First-principles data

Sr3Ca13 [Amm2] by r²SCAN → formation energy -0.01 eV/atom
La2InSi2 [Pbam] by r²SCAN → mean Bader charge (La) 1.35 e, mean Bader charge (In) -0.55 e, mean Bader charge (Si) -1.08 e
C13H13ClN4O6 [P-1] by r2SCAN+rVV10 → theoretical least direct gap 2.51 eV
Nb6PtAl [Pm-3] by r²SCAN → electrons per atom (filled shells, Nb 4d) 4.3, band centre from the Fermi level (filled shells, Nb 4d) -2.15 eV, electrons per atom (filled shells, Pt 5d) 8.7, band centre from the Fermi level (filled shells, Pt 5d) -4.47 eV, electrons per atom (filled shells, Al 3p) 2.2, band centre from the Fermi level (filled shells, Al 3p) -2.78 eV